Q: What does PET-OMat-S (machine-learned potential) give for Pb2ZrTiO6 (space group P4mm) (biaxially strained by +1.2% in the (001) plane)?
A: The volume is 14.2 Å³ per atom.

Q: What does MACE-MPA-0 (machine-learned potential) give for BaPd2PAs (space group P4/mmm) (biaxially strained by +1% in the (001) plane)?
A: The volume is 22.0 Å³ per atom.